With PBE+U, we obtain for GdCo9Cd2 (R-3m) a net magnetic moment of 0.52 μB/atom.

With DFT-PBE, we obtain for FeCoPtNi5 (P4/mmm) (-1.2% uniaxial strain along [110]) a net magnetic moment of 1.02 μB/atom.